First-principles data

- zinc-blende AlAs (F-43m), interstitial Mo: HSE Mo–Al nearest-neighbour bond length for charge +2 2.56 Å, Mo–Al nearest-neighbour bond length for charge +1 2.54 Å, Mo–Al nearest-neighbour bond length for charge 0 2.53 Å